First-principles data

At the RPBE//r²SCAN+rVV10 level, the reaction Hf(acac)* + 3 F* → Hf vacancy + HfF3(acac)(g) at a top Hf atom (originally bonded to 6 F; already out on the surface, 6.3 Å from its lattice site) on fluorinated monoclinic HfO2(-111), with 18.3 F per nm² (in a rebuilt form of the surface, 1.31 nm² cell) (remark: not checked against measurements; the surface has many rebuilt forms, and lower ones may exist; the surface is metastable, as it has a lower form) shows a desorption energy (E_des) of the etch product of 0.50 eV.